{"formula": "Ir(111) with a quarter monolayer of O adsorbed at fcc hollows in a (2×2) pattern", "case": "surface Ir atom (bonded to 9 Ir, and to Cl of the adsorbate; 1.2 Å below the adsorbate-free surface's top heavy atom; one of 3 alike) beside reacted SiCl4 (split into Cl3Si (on Ir and O) and Cl (on Ir)), surface coverage 0.98 nm⁻²", "xc": "PBEsol ΔSCF on r2SCAN+rVV10 geometries", "remark": "its lab check passed, but had no case like this; other products may be lower", "Fermi-referenced Ir 4f7/2 XPS binding energy calibrated to a single measured peak [eV]": 60.42, "Ir 4f7/2 relative binding energy (substrate line set to zero) [eV]": -0.39}